Crystal  Symmetry  Theory  Result
trigonal HfW2Si2C5  #156  SCAN+rVV10  DOS near EF (about ±0.2 eV) 0.492 states/eV per atom
hexagonal Mn2Ni3Y  #191  MACE-MPA-0 (machine-learned potential)  lowest zone-centre optic mode frequency (negative when imaginary) 44.99 cm-1